First-principles data

compound, symmetry, method, mixing energy relative to Fe2Co and Fe2Mn in the P-3m1 structure [meV/atom], ν_VRH, polycrystalline longitudinal elastic wave velocity v_l [km s⁻¹], transverse sound velocity v_t of the polycrystalline aggregate [km s⁻¹], elastic Debye temperature θ_D [K]
rhombohedral Co2MnFe6, R-3, DFT (PBEsol), 9.703, 0.290, 6.408, 3.486, 521.7